Computed values

Within r²SCAN+rVV10, I41md TaP(001) on Fm-3m RbI(100) (remark: this method failed a lab check: work of separation) is found to have a work of separation of 0.30 J/m².